Calculated properties

[r2SCAN+rVV10] α-cristobalite SiO2(101) with 4.9 single silanols per nm², reaction O-SiHMe2* + NH3 → O-SiMe2(NH2)* + H2 (co-reactant's ligand exchange; following O-H* + SiH2Me2 → O-SiHMe2* + H2; the grafted Si is bonded to one O of the surface), 1.63 nm² cell: computed initial band gap Eg of the thin slab with its surface states = 6.19 eV, computed energy gap of the thin slab including surface states at the reaction's saddle point = 4.63 eV, computed E_gap (thin slab, incl. surface states, after reaction, any gas product removed) = 5.78 eV